Crystal	Space group	System	Functional	Remark	Activation energy of diffusion at a fixed vacancy concentration [eV]
NiAl (nickel monoaluminide)	Pm-3m, no. 221	Na diffusion by exchange with a vacancy, occupying the Al lattice site, associated with a missing Al atom	optB86b-vdW on r2SCAN geometries	the same calculation in r2SCAN missed its lab check; an upper bound	1.73
HfN (hafnium nitride)	Fm-3m, no. 225	Si diffusion by exchange with a vacancy, occupying the N lattice site, associated with a missing N atom	RPBE on r2SCAN geometries	the same calculation in r2SCAN missed its lab check	3.19
RuAl (ruthenium aluminide)	Pm-3m, no. 221	Co diffusion by exchange with a vacancy, occupying the Al lattice site, associated with a missing Al atom	RPBE on r2SCAN geometries	the same calculation in r2SCAN missed its lab check; an upper bound; the vacancy wasn't relaxed in its final electronic state	2.89
WSi2	I4/mmm	Cu migration by the vacancy mechanism, on W's site, paired with a vacancy of W	PBEsol on r2SCAN geometries	the same calculation in r2SCAN missed its lab check; may not be converged with the cell's size; an upper bound	6.57
Al3Sc (scandium trialuminide)	Pm-3m, no. 221	Ti diffusion by exchange with a vacancy, occupying the Al lattice site, associated with a missing Al atom	optB86b-vdW on r2SCAN geometries	the same calculation in r2SCAN missed its lab check; an upper bound	1.09
MoSi2 (molybdenum disilicide)	I4/mmm, no. 139	Pt diffusion by exchange with a vacancy, occupying the Mo lattice site, associated with a missing Mo atom	r²SCAN	this method missed its lab check; may not be converged with the cell's size; an upper bound	5.94